DFT results

HSE06 hybrid DFT gives Al substituting for Zr in m-zirconium oxide (charge 0, spin 1/2, about C1 symmetry, nucleus: Zr with 7 O at 2.03 to 2.34 Å, 2.34 Å from the atom with the most spin) (remark: a lower, rearranged state exists) a quadrupolar coupling constant of ⁹¹Zr of -36.0 MHz, a ηQ of 0.83, a site spin magnetisation (Voronoi-cell integration) of -0.010 electrons, a Ns↑ − Ns↓ in the atom's PAW sphere of -0.002 electrons, an atomic p spin population ρp (PAW sphere) of -0.001 electrons and a d-projected spin magnetization within the atom's PAW sphere of -0.007 electrons.

DD-PBE0 on HSE06 geometries predicts that Fe substituting for Hf in ordered Hf0.5Zr0.5O2 in Pc (polar orthorhombic phase, Hf and Zr in alternate (001) planes, charge +2, spin 2, about C1 symmetry, nucleus: Zr with 7 O at 2.01 to 2.35 Å, 3.28 Å from the atom with the most spin) (remark: not checked against measurements; a lower, rearranged state exists; the ground state is unsure) has a quadrupolar coupling constant of ⁹¹Zr of 32.8 MHz.